When GeLiSbTe3 in #8 is calculated with r2SCAN+rVV10 (remark: with spin-orbit coupling), the energy above the convex hull of competing phases is 32 meV atom⁻¹.
When a neutral Cu vacancy (V_Cu) in CuGaSTe in #9 is calculated with r²SCAN, the net magnetic moment of the vacancy supercell relative to the pristine supercell is 0.00 μ_B.
When AlN2Zr4 in #63 is calculated with r²SCAN, the bulk modulus B is 168 GPa.
When a BaPd2Zn3(11-21) slab in #191 is calculated with r²SCAN (remark: on (11−21), S next to Ba, H to Pd), the ΔE‡_diss(H2S*, r²SCAN) is 0.09 eV and the energy of the H2S dissociation transition state with the r2SCAN functional is -0.465 eV.
When an OSiZr3(131) slab in #63 is calculated with r²SCAN, the γ_surf is 1.8 J m-2.
When LiV64Si31C32 in P-6m2 is calculated with r²SCAN, the theoretical density is 5.25 g/cc, the energy above the convex hull of competing phases is 44 meV atom⁻¹, the cohesive energy (E_coh) is 5.97 eV/atom and the Fermi-level density of states is 0.48 per eV per atom.
We ran r2SCAN+U, at the ground state's structure on La2MgO6Sn in #148 and found that its estimated energy separation from the Ce³⁺ 5d state to the conduction band minimum is 0.28 eV.
When a Nb5Sb4(110) slab in #87 is calculated with RPBE, the RPBE ΔE_ads(*H) is 0.31 eV, the OH adsorption energy (RPBE) is -0.598 eV and the ΔE(*H) − ΔE(*OH) (GGA-RPBE) is 0.91 eV.
We ran r2SCAN+rVV10 on an AsCuTe(100) slab in #62 and found that its vacuum work function is 4.5 eV.
When CuP3Si2 in #9 is calculated with r2SCAN+rVV10, the modulus of rigidity is 66 GPa and the Young's modulus (Y) is 165 GPa.
When AuO4S in #61 is calculated with r2SCAN+rVV10, the net spin moment is 0.0 μ_B/atom.
We ran r²SCAN on GaSi3Y3 in #44 and found that its theoretical density is 4.75 g/cc, its energy above the convex hull of competing phases is 13 meV atom⁻¹, its cohesive energy (E_coh) is 4.99 eV/atom and its Fermi-level density of states is 0.36 per eV per atom.